Simulation summary

Compound, Space group, System, Functional, Result
(110) SrCaPBr surface, "P4/mmm, #123", thickness t = 12.3 Å, HSE06 hybrid DFT, calculated band gap 1.19 eV
SbNbS4, "P2/m, #10", -, DFT (PBE), density of states within about 0.2 eV of the Fermi level 0.194 states/eV per atom
NbWS4, "C2/m, #12", "2D sheet, number of layers: 2", r²SCAN+rVV10, work function 6.08 eV
Sc2Al2SiO8, "Cm, #8", -, DFT (PBE), mean distance from Sc to its 4 nearest neighbours 2.014 Å
PtNiGeSi, "Pmm2, #25", -, PET-OMat-S (machine-learned potential), lowest optical phonon at the zone centre (negative if imaginary) 114.5 cm⁻¹
TlAg, "Pm-3m, #221", -, PBE+D3(BJ), volume 22.3 Å³/atom
RbBiO3, Pm-3m, -, DFT-LDA, Poisson's ratio (Hill average) 0.191; longitudinal speed of sound in a polycrystal 5.104 km/s; transverse speed of sound in a polycrystal 3.156 km/s; elastic Debye temperature 417.1 K
Ba2BiTaO6, Pm, "neutral O interstitial, 30-atom cell, from the pure elements", MACE-MPA-0 (machine-learned potential), formation energy -1.00 eV